DFT results

R-type 2L-BN in a sliding-induced stacking transition from Ab Bc to Ab Ca, 4 GPa out-of-plane compression, bottom-to-top site notation, anions capitalized by optB86b-vdW (remark: not checked against measurements; this method probably binds layers somewhat too strongly) => sliding barrier 9.24 meV per unit cell, sliding barrier per area 1.694 meV/Å²